Calculated properties

Within r2SCAN+rVV10, the band of the scissor of AsH2 bonded to Ge (one mode per cell) at the reacting site after the step AsH3(g) → AsH2* + H* (at the two atoms of one dimer (bare Ge and bare Ge)) on otherwise hydrogen-saturated 2×1 silicon (001) surface (2.4 nm² cell) (remark: not checked against measurements; this method's intensities are noisy on Si and Ge, and weak ones by twofold or more; the product may have lower forms) is found to have an integrated IR absorption intensity per cell, polarised along the surface normal of 0.5 km/mol.